formula & case & theory & remark & quadrupole interaction constant eQV_zz/h for zirconium-91 [MHz] & Voronoi spin population of the atom [electrons] \\
\hline
monoclinic ZrO$_2$ & $\mathrm{La_{Zr}}$–$\mathrm{Ge_{Zr}}$, charge 0, spin 1/2, about C1 symmetry, nucleus: Zr with 7 O at 2.02 to 2.37 Å, 2.13 Å from the atom with the most spin & PBEsol on HSE06 geometries & a lower, rearranged state exists & -42.1 & -0.012 \\